formula & symmetry & functional & G-modulus [GPa] & modulus of elasticity in tension [GPa] & lateral contraction ratio ν & theoretical density [g/cm³] & K [GPa] & A^U \\
\hline
Y2Mn3RuSi4 & P-4m2 & r2SCAN & 81.0 & 197 & 0.22 & 5.58 & 116 & 0.06 \\